Computed values

SnO [Pmn21], two-dimensional (2D) nanosheet, number of layers: 3
functional: r2SCAN+D3(BJ)
electron affinity (EA): 3.2 eV
measured: SnO (P4/nmm): electron affinity = 3.8 eV (printed film about 4 nm thick, UPS)

BiSbTe3 [C2/m], two-dimensional (2D) nanosheet, number of layers: 2
functional: PBE+D3(BJ)
electron affinity (EA): 4.3 eV

AlGaN2(11-20) slab [P3m1], 7.9 Å thick
functional: HSE06@PBE
electron affinity (EA): 3.3 eV

AlGa3N3P(010) slab [Cm], 5.0 Å thick
functional: DFT (PBEsol)
electron affinity (EA): 4.1 eV